First-principles data

compound  symmetry  system  theory  result  observed
MgK2H4  Pnma, no. 62  -  HSEsol  calculated Eg (direct) 4.94 eV; crystal density 1.42 g/cm3; decomposition energy (negative if stable) 66 meV/atom  -
Ga4Co2Fe  I4/mmm, no. 139  -  r2SCAN  crystal density 8.09 g/cm3; decomposition energy (negative if stable) 78 meV/atom; cohesive energy 3.76 eV per atom; density of states at the Fermi energy 0.30 per eV per atom  -
Cu2SrSi (1 5 0)  Cmcm, no. 63  -  r2SCAN  surface energy per unit area 0.85 J/m2  -
NbAlN2  P6_3mc, no. 186  -  HSE06  calculated E_gap 1.20 eV  -
Ag3Sb  P6_3/mmc, no. 194  -  r2SCAN  crystal density 9.52 g/cm3; decomposition energy (negative if stable) 48 meV/atom; cohesive energy 2.74 eV per atom; density of states at the Fermi energy 0.24 per eV per atom  Ag3Sb (phase not stated): density 9.88 g/cm³
Zr5C4N  R-3m  -  r2SCAN  cell volume per atom 12.9 Å3/atom  -
Nd2Ni2Al  Immm  (112) surface, no spin  r2SCAN  surface energy per unit area 1.13 J/m2  -
Mo2Al4O9  C2/m, no. 12  -  r2SCAN+U  magnetization M 0.00 μ_B/atom  -